Task: estimate the r²SCAN result for Pt₃Cd [Cmmm].
Answer: magnetic moment per atom 0.00 Bohr magnetons per atom